First-principles data

Compound	Space group	Case	Functional	Remark	Result
CeCo3B2	P6/mmm	-	DFT-LDA	-	density of states N(E) averaged over approximately E<sub>F</sub> ± 0.2 eV 0.548 states/eV per atom
Ir<sub>2</sub>Ni<sub>4</sub>Al<sub>2</sub>C	P4/mmm	on the lattice of Ir2Ni4In2C	r2SCAN meta-GGA	-	density of states N(E) averaged over approximately E<sub>F</sub> ± 0.2 eV 0.357 states/eV per atom
L12 VRh<sub>3</sub>	-	+1.6% biaxial strain in the (001) plane, other dimensions held	DFT (PBEsol)	doubtful: the average over energy may be far from the value at the Fermi level itself, and can even change the other way	density of states N(E) averaged over approximately E<sub>F</sub> ± 0.2 eV 0.621 states/eV per atom
uranium dialuminide	Fd-3m	+1.6% uniaxial strain along [001]	DFT (PBEsol)	-	density of states N(E) averaged over approximately E<sub>F</sub> ± 0.2 eV 1.782 states/eV per atom; spin polarization P close to the Fermi level 37.49 %; largest single-site spin moment (m<sub>max</sub>) 1.991 μ_B; E<sub>strained</sub> − E<sub>unstrained</sub> 2.911 meV atom⁻¹; σ (uniaxial, tension positive) 3.028 GPa